According to ωB97M-V/SMD//B3LYP-D4, the intermediate in the aqueous cleavage of the Sn-N bond of Sn(OH)3-NHSn(OH)3 (a cluster model of the oxidised surface of a nitride of Sn) by HF (3 further explicit waters, etchant at 1 mol/L, a path on which the metal first binds the new group; at this point: with the bond whole and a new group other than water on the metal) has a Wiberg bond index of the Sn–N bond to the leaving group of 0.42, an IAO charge on the central Sn atom of 1.97 e, an IAO-derived partial atomic charge on the N being displaced of -0.95 e and a Sn–F Wiberg index for the newly created bond of 0.46.

At the ωB97M-V/SMD//B3LYP-D4 level, the intermediate in the aqueous cleavage of the Sn-N bond of Sn(OH)3-NHSn(OH)3 (a cluster model of the oxidised surface of a nitride of Sn) by F⁻ (3 further explicit waters, etchant at 1 mol/L, a path on which the metal first binds the new group; at this point: with the bond whole and a new group other than water on the metal) shows a Wiberg bond index of the Sn–N bond to the leaving group of 0.50, an IAO charge on the central Sn atom of 1.95 e, an IAO-derived partial atomic charge on the N being displaced of -0.95 e and a Sn–F Wiberg index for the newly created bond of 0.44.